We ran r²SCAN+rVV10 on RbTlGeTe4 (I-4) and found that its incompressibility is 13 GPa.

We ran r²SCAN on tetragonal MgV2O6 (I4/mmm) and found that its theoretical band-gap energy is 3.30 eV.

We ran r²SCAN on orthorhombic LuO(OH) (Pmn2_1) and found that its density ρ is 7.94 g/cm3 and its cohesive energy Ec is 5.90 eV/atom.

When AuCu3-type ScGa3 is calculated with PBE, the shear modulus of elasticity is 33 GPa and the Young's modulus E is 85 GPa.

We ran r²SCAN+U on orthorhombic CaNiMn2O5 (Pbcm) and found that its volume is 10.6 Å³/atom.

When orthorhombic VP2O7 (Fdd2) is calculated with r²SCAN, the density ρ is 2.91 g/cm3, the E_compound − E_competing phases is 25 meV per atom and the cohesive energy Ec is 5.54 eV/atom.

We ran r²SCAN on rock-salt SnAs (Fm-3m) and found that its volume is 23.8 Å³/atom.

When monoclinic LiCoAlO4 (C2/c) is calculated with r²SCAN+U, the maximum magnetic moment on an individual atom is 1.01 Bohr magnetons, the μ_0M_s is 0.00 T and the FM stabilisation energy against the most favourable competing order is -5 meV per magnetic atom.

We ran r²SCAN+U on tetragonal KInCr2F6 (I422) and found that its density ρ is 4.11 g/cm3 and its E_compound − E_competing phases is 89 meV per atom.

When Tl2NiPdF6 (P4/mmm) (transition: Néel) is calculated with PBE+U linear response, the θCW (linear response) is -519 K, the linear-response magnon bandwidth W is 262 meV and the magnon velocity vm calculated by the linear-response method is 49.4 km/s.

We ran HSEsol on CsAgSe (P4/nmm) and found that its volume is 29.4 Å³/atom.

We ran r²SCAN+U+rVV10 fit to orders on triclinic RbVMoCl6 (P1) (transition: Néel) and found that its Curie–Weiss temperature ΘCW from exchange parameters fitted to magnetic orderings is -747 K.

We ran PBE on monoclinic Pb3(PO4)2 (C2/m) and found that its magnetization M is 0.00 μ_B/atom.

When Ir2SiB (Pnma) is calculated with r²SCAN, the density ρ is 14.11 g/cm3, the E_compound − E_competing phases is 177 meV per atom, the cohesive energy Ec is 6.59 eV/atom and the N(EF) is 0.22 per eV per atom.

When tetragonal Li7ONS (I4mm) is calculated with r²SCAN+rVV10, the E_f is -1.17 eV/atom.

We ran PBE on tetragonal Nb5CoRh2 (P-4m2) and found that its density ρ is 9.30 g/cm3, its cohesive energy Ec is 6.63 eV/atom and its N(EF) is 1.21 per eV per atom.